DFT results

r2SCAN+U shifted to the HSE06 gap predicts that Mg2MnSbO6 (P1) has an onset of direct absorption at 1 per μm of 2.95 eV, a calculated onset above band gap of 0.02 eV, an onset of direct absorption at 10 per μm of 4.21 eV, a direct absorption at 589 nm of 0.00 per μm and an efficiency of an ideal solar cell 0.5 μm thick by direct absorption of 3.7 %. r2SCAN shifted to the HSE06 gap+SOC predicts that rhombohedral FrBi(SeO4)2 (#148) has an onset of direct absorption at 1 per μm of 4.38 eV, a calculated onset above band gap of 0.03 eV, an onset of direct absorption at 10 per μm of 4.53 eV, a direct absorption at 589 nm of 0.00 per μm and an efficiency of an ideal solar cell 0.5 μm thick by direct absorption of 0.0 %. r2SCAN shifted to the HSE06 gap gives trigonal Ga2SnF8 (#164) an onset of direct absorption at 1 per μm of 4.07 eV, a calculated onset above band gap of 0.19 eV, an onset of direct absorption at 10 per μm of 4.10 eV, a direct absorption at 589 nm of 0.00 per μm and an efficiency of an ideal solar cell 0.5 μm thick by direct absorption of 0.0 %. r2SCAN+U shifted to the HSE06 gap gives monoclinic CaCoTeO6 (#5) an onset of direct absorption at 1 per μm of 2.93 eV, a calculated onset above band gap of 0.06 eV, an onset of direct absorption at 10 per μm of 3.42 eV, a direct absorption at 589 nm of 0.00 per μm and an efficiency of an ideal solar cell 0.5 μm thick by direct absorption of 5.5 %. r2SCAN+rVV10 shifted to the HSE06 gap predicts that triclinic C13H10CrO5 (#2) has an onset of direct absorption at 1 per μm of 3.21 eV, a calculated onset above band gap of 0.02 eV, an onset of direct absorption at 10 per μm of 3.42 eV, a direct absorption at 589 nm of 0.00 per μm and an efficiency of an ideal solar cell 0.5 μm thick by direct absorption of 2.6 %. r2SCAN+rVV10 shifted to the HSE06 gap gives triclinic C17H13AgClN3O4S (#2) an onset of direct absorption at 1 per μm of 2.76 eV, a calculated onset above band gap of 0.02 eV, an onset of direct absorption at 10 per μm of 3.27 eV, a direct absorption at 589 nm of 0.00 per μm and an efficiency of an ideal solar cell 0.5 μm thick by direct absorption of 5.4 %. r2SCAN+U shifted to the HSE06 gap predicts that monoclinic NH4NiGa2(PO4)3·2H2O (#15) has an onset of direct absorption at 1 per μm of 6.09 eV, a calculated onset above band gap of 0.14 eV, an onset of direct absorption at 10 per μm of 7.88 eV, a direct absorption at 589 nm of 0.00 per μm and an efficiency of an ideal solar cell 0.5 μm thick by direct absorption of 0.0 %. r2SCAN+rVV10 shifted to the HSE06 gap gives trigonal Na2CeN2 (#164) an onset of direct absorption at 1 per μm of 2.87 eV, a calculated onset above band gap of 0.06 eV, an onset of direct absorption at 10 per μm of 2.98 eV, a direct absorption at 589 nm of 0.00 per μm and an efficiency of an ideal solar cell 0.5 μm thick by direct absorption of 6.0 %. r2SCAN+U shifted to the HSE06 gap predicts that NaUBr5 (C2/c) has an onset of direct absorption at 1 per μm of 3.78 eV, a calculated onset above band gap of 0.58 eV, an onset of direct absorption at 10 per μm of 4.08 eV, a direct absorption at 589 nm of 0.00 per μm and an efficiency of an ideal solar cell 0.5 μm thick by direct absorption of 0.6 %. r2SCAN+U+rVV10 shifted to the HSE06 gap gives trigonal CsHgCrBr6 (#149) an onset of direct absorption at 1 per μm of 3.09 eV, a calculated onset above band gap of 0.06 eV, an onset of direct absorption at 10 per μm of 3.51 eV, a direct absorption at 589 nm of 0.00 per μm and an efficiency of an ideal solar cell 0.5 μm thick by direct absorption of 2.9 %. r2SCAN+rVV10 shifted to the HSE06 gap gives C10H13Cl3CoN4 (Cc) an onset of direct absorption at 1 per μm of 3.81 eV, a calculated onset above band gap of 0.08 eV, an onset of direct absorption at 10 per μm of 4.99 eV, a direct absorption at 589 nm of 0.00 per μm and an efficiency of an ideal solar cell 0.5 μm thick by direct absorption of 0.2 %. r2SCAN+rVV10 shifted to the HSE06 gap predicts that monoclinic Li3InBr6 (#15) has an onset of direct absorption at 1 per μm of 4.01 eV, a calculated onset above band gap of 0.10 eV, an onset of direct absorption at 10 per μm of 4.21 eV, a direct absorption at 589 nm of 0.00 per μm and an efficiency of an ideal solar cell 0.5 μm thick by direct absorption of 0.0 %. r2SCAN shifted to the HSE06 gap predicts that LiBiHgF6 (P-31c) has an onset of direct absorption at 1 per μm of 4.77 eV, a calculated onset above band gap of 0.48 eV, an onset of direct absorption at 10 per μm of 4.85 eV, a direct absorption at 589 nm of 0.00 per μm and an efficiency of an ideal solar cell 0.5 μm thick by direct absorption of 0.0 %. r2SCAN shifted to the HSE06 gap predicts that CsPO3 (Pnma) has an onset of direct absorption at 1 per μm of 7.82 eV, a calculated onset above band gap of 1.18 eV, an onset of direct absorption at 10 per μm of 8.56 eV, a direct absorption at 589 nm of 0.00 per μm and an efficiency of an ideal solar cell 0.5 μm thick by direct absorption of 0.0 %. r2SCAN shifted to the HSE06 gap gives monoclinic Cs3NbH8 (#8) an onset of direct absorption at 1 per μm of 3.72 eV, a calculated onset above band gap of 0.08 eV, an onset of direct absorption at 10 per μm of 3.97 eV, a direct absorption at 589 nm of 0.00 per μm and an efficiency of an ideal solar cell 0.5 μm thick by direct absorption of 0.5 %. r2SCAN shifted to the HSE06 gap+SOC predicts that trigonal Cs2RbBi2Cl9 (#150) has an onset of direct absorption at 1 per μm of 2.98 eV, a calculated onset above band gap of 0.14 eV, an onset of direct absorption at 10 per μm of 3.16 eV, a direct absorption at 589 nm of 0.00 per μm and an efficiency of an ideal solar cell 0.5 μm thick by direct absorption of 4.5 %.